Simulation summary

| crystal | space group | case | functional | distance between the W-Si neighbours that the load stretches most (at 0% tensile strain) [Å] | distance between the W-Si neighbours that the load stretches most (at 1.2% tensile strain) [Å] | distance between the W-Si neighbours that the load stretches most (at 3% tensile strain) [Å] | distance between the W-Si neighbours that the load stretches most (at 6% tensile strain) [Å] | distance between the W-Si neighbours that the load stretches most (at 9% tensile strain) [Å] |
|---|---|---|---|---|---|---|---|---|
| WSi2 (tungsten disilicide) | I4/mmm, no. 139 | C11b, uniaxial strain ⊥ (001), transverse lattice vectors fixed | r²SCAN | 2.612 | 2.645 | 2.697 | 2.787 | 2.883 |